diamond cubic silicon [Fd-3m], pair made of a substitutional platinum impurity and a substitutional sulfur impurity, net spin 0 μB at charge +2 and 1 μB at charge +1 by HSE06 (remark: such values missed their lab check) -> emission linewidth at 0 K for electron capture by the +2 charge state 0.12 eV, emission FWHM at 0 K for hole capture in charge state +1 0.12 eV
cubic scandium(III) oxide, oxygen vacancy, net spin 1 μB at charge +1 and 0 μB at charge 0 by DD-r2SCAN (remark: such values missed their lab check) -> emission linewidth at 0 K for electron capture by the +1 charge state 0.53 eV, emission FWHM at 0 K for hole capture in charge state 0 0.56 eV
monoclinic HfO2 [P21/c], C on O's site next to Sn on Hf's site, on the O site with 4 Hf neighbours at a mean 2.20 Å, net spin 1 μB at charge -1 and 0 μB at charge -2 by DD-r2SCAN (remark: one charge is never the lowest (negative U); the host also self-traps holes; such values missed their lab check) -> emission FWHM at 0 K for hole capture in charge state -2 0.51 eV
4H-SiC [P63mc], Ga on Si's site next to interstitial H, on the quasi-cubic site of Si, net spin 1 μB at charge -1 and 0 μB at charge -2 by DD-r2SCAN (remark: one charge is never the lowest (negative U); the pair isn't bound at some charges; such values missed their lab check) -> emission linewidth at 0 K for electron capture by the -1 charge state 0.57 eV, emission FWHM at 0 K for hole capture in charge state -2 0.48 eV
IGZO (InGaZnO4) [P2/m], pair made of magnesium at the zinc position and nitrogen at the oxygen position, with its cations ordered, on the O site with 2 Ga + 2 Zn neighbours at a mean 1.99 Å, net spin 2 μB at charge +3 and 1 μB at charge +2, in a metastable form at charge +3 by HISS (remark: one charge is never the lowest (negative U); the pair isn't bound at some charges; such values missed their lab check) -> emission linewidth at 0 K for electron capture by the +3 charge state 0.59 eV
alpha-quartz silicon dioxide [P3221], pair made of germanium at the silicon position and hydrogen at an interstitial site, net spin 1 μB at charge 0 and 0 μB at charge -1 by HSE06 (remark: it has rearranged away from the named sites; one charge is never the lowest (negative U); such values missed their lab check) -> emission linewidth at 0 K for electron capture by the 0 charge state 0.57 eV, emission FWHM at 0 K for hole capture in charge state -1 0.57 eV
C [Fd-3m], S on C's site next to a vacancy of C, net spin 0 μB at charge 0 and 1 μB at charge -1 by HSE06 (remark: such values missed their lab check) -> emission linewidth at 0 K for electron capture by the 0 charge state 0.33 eV, emission FWHM at 0 K for hole capture in charge state -1 0.33 eV
wurtzite AlN [P63mc], Tc on Al's site, net spin 0 μB at charge 0 and 1 μB at charge -1, in a metastable form at charge -1 by HISS (remark: such values missed their lab check) -> emission linewidth at 0 K for electron capture by the 0 charge state 0.58 eV, emission FWHM at 0 K for hole capture in charge state -1 0.60 eV
magnesia (MgO) [Fm-3m], gold at the magnesium position, net spin 2 μB at charge +1 and 1 μB at charge 0 by HISS (remark: the spin is unsure; such values missed their lab check) -> emission FWHM at 0 K for hole capture in charge state 0 0.69 eV
β-silicon nitride, pair made of oxygen at the nitrogen position and a nitrogen vacancy, on the N site with 3 Si neighbours at a mean 1.73 Å and the N site with 3 Si neighbours at a mean 1.74 Å, net spin 0 μB at charge +2 and 1 μB at charge +1, in a metastable form at charge +2 by HISS (remark: one charge is never the lowest (negative U); the pair isn't bound at some charges; such values missed their lab check) -> emission linewidth at 0 K for electron capture by the +2 charge state 0.57 eV, emission FWHM at 0 K for hole capture in charge state +1 0.54 eV
β-gallia [C2/m], pair made of iron at the gallium position and hydrogen at an interstitial site, on the Ga site with 6 O neighbours at a mean 2.00 Å, net spin 5 μB at charge +1 and 4 μB at charge 0, in a metastable form at charge +1 by DD-r2SCAN (remark: the host also self-traps holes; such values missed their lab check) -> emission FWHM at 0 K for hole capture in charge state 0 0.56 eV
C-type yttrium(III) oxide, copper at the yttrium position, on the Y site with 6 O neighbours at a mean 2.28 Å, net spin 1 μB at charge +1 and 2 μB at charge 0, in a metastable form at charge +1 by DD-r2SCAN (remark: may be a broken-symmetry spin state; such values missed their lab check) -> emission linewidth at 0 K for electron capture by the +1 charge state 0.53 eV
rutile germanium oxide [P42/mnm], molybdenum at the germanium position, net spin 1 μB at charge +1 and 2 μB at charge 0 by DD-r2SCAN (remark: such values missed their lab check) -> emission linewidth at 0 K for electron capture by the +1 charge state 0.65 eV, emission FWHM at 0 K for hole capture in charge state 0 0.64 eV
corundum (aluminium oxide), pair made of silicon at the aluminum position and hydrogen at an interstitial site, net spin 1 μB at charge -1 and 0 μB at charge -2, in a metastable form at charge -2 by HSE06 (remark: such values missed their lab check) -> emission FWHM at 0 K for hole capture in charge state -2 0.82 eV
wurtzite GaN [P63mc], Fe on Ga's site next to interstitial N, net spin 4 μB at charge +2 and 3 μB at charge +1 by HSE06 (remark: may be a broken-symmetry spin state; such values missed their lab check) -> emission linewidth at 0 K for electron capture by the +2 charge state 0.48 eV
HfSiO4 [I41/amd], N on O's site, net spin 1 μB at charge 0 and 0 μB at charge -1 by HSE06 (remark: such values missed their lab check) -> emission linewidth at 0 K for electron capture by the 0 charge state 0.57 eV, emission FWHM at 0 K for hole capture in charge state -1 0.58 eV